Simulation summary

SiO2 on Si0.75Ge0.25(110) strained to Si, Si dangling bond (backed by three Si, a centre of the Pb family) near the interface, 0.7 Å into the Si0.75Ge0.25 from interface 2, total charge -1, reaction: Si-H → H in one of that atom's back bonds / HSE06 + transition-state theory with a kT/h prefactor (remark: one path at one site in one model; a carrier stays in the bands, so the reacting atoms have another charge; this method missed its lab check) / log10 of the ZPE-corrected forward rate constant in s⁻¹ at 125 °C: -12.0 / log10 of the ZPE-corrected forward rate constant in s⁻¹ at 400 °C: -1.6
O vacancy near the interface of amorphous SiO2 on one-layer MoS2, 4.5 Å into the amorphous SiO2 from interface 1, total charge 0, reaction: Si-Si + H2 → Si-H + H-Si / HSE06+D3(BJ) + transition-state theory with a kT/h prefactor (remark: one path at one site in one model; may include a change elsewhere in the stack; not checked against measurements) / log10 of the ZPE-corrected forward rate constant in s⁻¹ at 125 °C: -22.1 / log10 of the ZPE-corrected forward rate constant in s⁻¹ at 400 °C: -7.5 / log10 of the ZPE-corrected reverse rate constant in s⁻¹ at 125 °C: -21.4 / log10 of the ZPE-corrected reverse rate constant in s⁻¹ at 400 °C: -7.2
interface of SiO2 on Si0.5Ge0.5(001) (strained to match Si) with a nearby Si dangling bond whose three back bonds go to Ge, O and Si, 0.7 Å into the Si0.5Ge0.5 from interface 2, total charge 0, reaction: Si-H + HF → Si-F + H2 / RPBE + transition-state theory with a kT/h prefactor (remark: one path at one site in one model; not checked against measurements) / log10 of the ZPE-corrected forward rate constant in s⁻¹ at 125 °C: -0.4 / log10 of the ZPE-corrected forward rate constant in s⁻¹ at 400 °C: 5.3
Si3≡Si• dangling bond near the Al2O3/Si(001) interface, 0.5 Å into the Si from interface 2, the lower (001) face of Si against Al2O3, total charge 0, reaction: Si-H + HF → Si-F + H2 / r2SCAN+rVV10 + transition-state theory with a kT/h prefactor (remark: one path at one site in one model; not checked against measurements) / log10 of the ZPE-corrected forward rate constant in s⁻¹ at 125 °C: -2.2 / log10 of the ZPE-corrected forward rate constant in s⁻¹ at 400 °C: 4.2 / log10 of the ZPE-corrected reverse rate constant in s⁻¹ at 125 °C: -9.7 / log10 of the ZPE-corrected reverse rate constant in s⁻¹ at 400 °C: -0.2
regular Si-O bond near the interface of HfO2/nitrided SiO2 on Si(001), 1.4 Å into the amorphous SiO2 from interface 2, the first interface of SiO2 with HfO2, total charge 0, reaction: Si-O + H2 → Si-H + H-O / RPBE + transition-state theory with a kT/h prefactor (remark: one path at one site in one model; an end point may not be fully relaxed; the path dips below its start; the reactants have a lower arrangement; not checked against measurements) / log10 of the ZPE-corrected forward rate constant in s⁻¹ at 125 °C: -13.4 / log10 of the ZPE-corrected forward rate constant in s⁻¹ at 400 °C: -2.4
a regular Si-O bond near the interface of SiO2 on Si(001), 0.5 Å into the Si from interface 1, total charge 0, reaction: Si-O + H2 → Si-H + H-O / r2SCAN + transition-state theory with a kT/h prefactor (remark: one path at one site in one model; not checked against measurements) / log10 of the ZPE-corrected forward rate constant in s⁻¹ at 125 °C: -13.7 / log10 of the ZPE-corrected forward rate constant in s⁻¹ at 400 °C: -2.6 / log10 of the ZPE-corrected reverse rate constant in s⁻¹ at 125 °C: 0.9 / log10 of the ZPE-corrected reverse rate constant in s⁻¹ at 400 °C: 6.1
N dangling bond (backed by three Ga) near the interface of Al2SiO5 on GaN(0001), 1.1 Å into the GaN from interface 2, the N face, (000-1), of GaN against Al2SiO5, total charge 0, reaction: N-H + H′2 → N-H′ + HH′ / r2SCAN + transition-state theory with a kT/h prefactor (remark: one path at one site in one model; not checked against measurements) / log10 of the ZPE-corrected forward rate constant in s⁻¹ at 125 °C: -5.1 / log10 of the ZPE-corrected forward rate constant in s⁻¹ at 400 °C: 2.5 / log10 of the ZPE-corrected reverse rate constant in s⁻¹ at 125 °C: -5.1 / log10 of the ZPE-corrected reverse rate constant in s⁻¹ at 400 °C: 2.5
oxygen vacancy near the a-HfO2/a-SiO2 interface (model 2), 1.2 Å into the amorphous SiO2 from interface 1, total charge 0, reaction: Si-Si + H2 → Si-H + H-Si / HISS + transition-state theory with a kT/h prefactor (remark: one path at one site in one model; an end point may not be fully relaxed; may include a change elsewhere in the stack; not checked against measurements) / log10 of the ZPE-corrected forward rate constant in s⁻¹ at 125 °C: -21.3 / log10 of the ZPE-corrected forward rate constant in s⁻¹ at 400 °C: -7.1
Ge DB backed by three O atoms near the Ge(001)/GeO2 interface, 3.7 Å into the amorphous GeO2 from interface 2, total charge 0, reaction: Ge• + H2O → Ge-OH + H / r2SCAN + transition-state theory with a kT/h prefactor (remark: one path at one site in one model; the released atom ends up bonded, not free; the reactants have a lower arrangement; not checked against measurements) / log10 of the ZPE-corrected forward rate constant in s⁻¹ at 125 °C: -5.5 / log10 of the ZPE-corrected forward rate constant in s⁻¹ at 400 °C: 2.3
a regular Si-N bond near the interface of nitrided SiO2 on the polar faces of 4H-SiC, 1.2 Å into the 4H-SiC from interface 2, the C face, (000-1), of 4H-SiC against nitrided SiO2, total charge 0, reaction: Si-N + H2 → Si-H + H-N / r2SCAN + transition-state theory with a kT/h prefactor (remark: one path at one site in one model; not checked against measurements) / log10 of the ZPE-corrected forward rate constant in s⁻¹ at 125 °C: -10.4 / log10 of the ZPE-corrected forward rate constant in s⁻¹ at 400 °C: -0.6 / log10 of the ZPE-corrected reverse rate constant in s⁻¹ at 125 °C: 6.2 / log10 of the ZPE-corrected reverse rate constant in s⁻¹ at 400 °C: 9.2
Ge dangling-bond centre with two Ge and one Si neighbours near the interface of SiO2 and relaxed Si0.25Ge0.75(001), 0.5 Å into the Si0.25Ge0.75 from interface 2, total charge 0, reaction: Ge• + HF → Ge-F + H / r2SCAN + transition-state theory with a kT/h prefactor (remark: one path at one site in one model; the released atom ends up bonded, not free; not checked against measurements) / log10 of the ZPE-corrected forward rate constant in s⁻¹ at 125 °C: -1.5 / log10 of the ZPE-corrected forward rate constant in s⁻¹ at 400 °C: 4.6 / log10 of the ZPE-corrected reverse rate constant in s⁻¹ at 125 °C: -4.9 / log10 of the ZPE-corrected reverse rate constant in s⁻¹ at 400 °C: 2.6
Si dangling bond (Si₂Ge back-bonds) near the interface of HfO2/SiO2 with Si0.5Ge0.5(001) strained to the Si lattice, 0.5 Å into the Si0.5Ge0.5 from interface 1, the upper (001) face of Si0.5Ge0.5 against SiO2, total charge 0, reaction: Si-H → bare Si + H in a nearby bond / r2SCAN + transition-state theory with a kT/h prefactor (remark: one path at one site in one model; the same calculation in HSE06 missed its lab check) / log10 of the ZPE-corrected forward rate constant in s⁻¹ at 125 °C: -17.2 / log10 of the ZPE-corrected forward rate constant in s⁻¹ at 400 °C: -4.7
Ga DB backed by three N atoms near the GaN(0001)/HfO2 interface, 0.7 Å into the GaN from interface 1, the Ga face, (0001), of GaN against HfO2, total charge 0, reaction: Ga-H → bare Ga + H on a nearby anion / HISS + transition-state theory with a kT/h prefactor (remark: one path at one site in one model; not checked against measurements) / log10 of the ZPE-corrected forward rate constant in s⁻¹ at 125 °C: -18.3 / log10 of the ZPE-corrected forward rate constant in s⁻¹ at 400 °C: -5.3
near-interfacial O vacancy in the am-Al2O3/ZnO(11-20) heterostructure, 2.3 Å into the ZnO from interface 1, total charge 0, reaction: the O vacancy + H2 → 2 H on its cations / HSE06 + transition-state theory with a kT/h prefactor (remark: one path at one site in one model; more than one step, with one saddle converged; not checked against measurements) / log10 of the ZPE-corrected forward rate constant in s⁻¹ at 125 °C: 11.0 / log10 of the ZPE-corrected forward rate constant in s⁻¹ at 400 °C: 12.0 / log10 of the ZPE-corrected reverse rate constant in s⁻¹ at 125 °C: -4.9 / log10 of the ZPE-corrected reverse rate constant in s⁻¹ at 400 °C: 2.6
gallium dangling bond back-bonded to three nitrogen atoms near the interface of SiO2 on polar Al0.25Ga0.75N faces, 0.6 Å into the Al0.25Ga0.75N from interface 1, the metal face, (0001), of Al0.25Ga0.75N against SiO2, total charge 0, reaction: among the atoms of Ga-H + NH3, a step that breaks Ga-H, Ga-O and N-H and forms Al-N, Al-H, Ga-O and H-H / r2SCAN + transition-state theory with a kT/h prefactor (remark: one path at one site in one model; a more direct path may be much lower; the H2 is bound to the site; not checked against measurements) / log10 of the ZPE-corrected forward rate constant in s⁻¹ at 125 °C: -9.8 / log10 of the ZPE-corrected forward rate constant in s⁻¹ at 400 °C: -0.3 / log10 of the ZPE-corrected reverse rate constant in s⁻¹ at 125 °C: 3.3 / log10 of the ZPE-corrected reverse rate constant in s⁻¹ at 400 °C: 7.5
an N dangling bond (backed by two Si) near the interface of Si3N4 on Si(001), 3.0 Å into the amorphous Si3N4 from interface 1, total charge 0, reaction: N-H → bare N + H on a nearby anion / RPBE + transition-state theory with a kT/h prefactor (remark: one path at one site in one model; not checked against measurements) / log10 of the ZPE-corrected forward rate constant in s⁻¹ at 125 °C: -8.9 / log10 of the ZPE-corrected forward rate constant in s⁻¹ at 400 °C: 0.2 / log10 of the ZPE-corrected reverse rate constant in s⁻¹ at 125 °C: 1.7 / log10 of the ZPE-corrected reverse rate constant in s⁻¹ at 400 °C: 6.5
single O vacancy in the near-interface region of an amorphous Al2O3/(-201)-oriented β-Ga2O3 structure, 0.8 Å into the β-Ga2O3 from interface 2, total charge +1, reaction: H in the O vacancy → the vacancy + H on a nearby anion / HISS + transition-state theory with a kT/h prefactor (remark: one path at one site in one model; not checked against measurements) / log10 of the ZPE-corrected forward rate constant in s⁻¹ at 125 °C: -13.4 / log10 of the ZPE-corrected forward rate constant in s⁻¹ at 400 °C: -2.4 / log10 of the ZPE-corrected reverse rate constant in s⁻¹ at 125 °C: -3.9 / log10 of the ZPE-corrected reverse rate constant in s⁻¹ at 400 °C: 3.2